Calculated properties

* V2CuGa (P4/mmm): PET-OMat-S (machine-learned potential) (remark: without LO-TO splitting) top zone-centre optical mode 281 cm^-1